Formula & Case & Theory & Remark & Desorption rate constant at 200 °C, log10(k/s⁻¹) & Desorption rate constant at 300 °C, log10(k/s⁻¹) & Desorption rate constant at 400 °C, log10(k/s⁻¹) \\
\hline
MoOI adsorbed on tetragonal MoSi$_2$(110) with mixed Mo/Si termination & - & detailed balance with unit sticking on rev-vdW-DF2 & this method missed its lab check on binding energies & -40.5 & -30.2 & -22.9 \\
Ni/Si-terminated NiSi(111) with adsorbed SiH$_2$F$_2$ & - & detailed balance with unit sticking on optB88-vdW//rev-vdW-DF2 & the same calculation in rev-vdW-DF2 missed its lab check on binding energies & 12.1 & 12.5 & 12.8 \\
Si/Ti-terminated Ti$_5$Si$_3$(0001) with adsorbed SiCl$_2$ & - & detailed balance with unit sticking on r2SCAN+rVV10//rev-vdW-DF2 & the same calculation in rev-vdW-DF2 missed its lab check on binding energies; run without spin, with rev-vdW-DF2's change with spin added; the program warned about an electronic state; some starts fell apart, so it may be short-lived & -23.1 & -16.0 & -11.1 \\
Al(N(CH3)2)2I adsorbed on Al-terminated Al3Ta(110) & - & detailed balance with unit sticking on RPBE//rev-vdW-DF2 & the same calculation in rev-vdW-DF2 missed its lab check on binding energies & 4.3 & 7.1 & 8.9 \\
cyclo[CH$_2$CH$_2$CH$_2$CH$_2$CH$_2$](ads) on Ru(10$\bar{1}$5) & - & detailed balance with unit sticking on optB88-vdW//rev-vdW-DF2 & the same calculation in rev-vdW-DF2 missed its lab check on binding energies & 8.3 & 9.8 & 10.7 \\
CO on the Si-terminated PtSi(011) surface (axes b < a < c) & - & detailed balance with unit sticking on r2SCAN+rVV10//rev-vdW-DF2 & the same calculation in rev-vdW-DF2 missed its lab check on binding energies & 7.7 & 9.0 & 9.9 \\
SiH$_2$Cl$_2$ adsorbed on Si-terminated TiSi$_2$(111) (Strukturbericht C54) & - & detailed balance with unit sticking on r2SCAN+rVV10//rev-vdW-DF2 & the same calculation in rev-vdW-DF2 missed its lab check on binding energies; some starts fell apart, so it may be short-lived & 11.5 & 12.2 & 12.8 \\
AlH$_2$(acac)* on Cu(111) & acac: acetylacetonate & detailed balance with unit sticking on rev-vdW-DF2 & this method missed its lab check on binding energies; some starts fell apart, so it may be short-lived & 3.1 & 5.6 & 7.4 \\
adsorbed SiBr$_2$Cl$_2$ on the silicon-terminated (210) surface of HfSi (indexed with b < c < a) & - & detailed balance with unit sticking on rev-vdW-DF2 & this method missed its lab check on binding energies & 8.6 & 9.9 & 10.8 \\
SiH4 adsorbed on Si-terminated NbSi2(10-12) & - & detailed balance with unit sticking on optB88-vdW//rev-vdW-DF2 & the same calculation in rev-vdW-DF2 missed its lab check on binding energies; some starts fell apart, so it may be short-lived & 9.1 & 10.3 & 11.1 \\
CH3I adsorbed on Al-terminated θ-CuAl2(001) & - & detailed balance with unit sticking on r2SCAN+rVV10//rev-vdW-DF2 & the same calculation in rev-vdW-DF2 missed its lab check on binding energies & 9.6 & 10.4 & 10.9 \\
cyclo[CH(CH$_2$CH$_3$)CH$_2$CH$_2$CH$_2$CH$_2$](ads) on RuAl(100), Al-terminated & - & detailed balance with unit sticking on r2SCAN+rVV10//rev-vdW-DF2 & the same calculation in rev-vdW-DF2 missed its lab check on binding energies & 11.0 & 11.9 & 12.5 \\
SiH$_3$N(CH$_3$)$_2$_ads on molybdenum (321) & - & detailed balance with unit sticking on r2SCAN+rVV10//rev-vdW-DF2 & the same calculation in rev-vdW-DF2 missed its lab check on binding energies; some starts fell apart, so it may be short-lived & -16.7 & -10.5 & -6.2 \\
cyclo[C(CH2CH3)CH2CH2CH2CH] adsorbed on Ni(111) & - & detailed balance with unit sticking on optB88-vdW//rev-vdW-DF2 & the same calculation in rev-vdW-DF2 missed its lab check on binding energies & 6.5 & 8.5 & 9.9 \\
SiF$_2$I$_2$* on Si-terminated Mo$_3$Si(110) & - & detailed balance with unit sticking on optB88-vdW//rev-vdW-DF2 & the same calculation in rev-vdW-DF2 missed its lab check on binding energies; some starts fell apart, so it may be short-lived & -0.8 & 2.2 & 4.3 \\
SiF3CH3 adsorbed on Si-terminated CoSi2(111) & - & detailed balance with unit sticking on rev-vdW-DF2 & this method missed its lab check on binding energies & 13.0 & 13.3 & 13.5 \\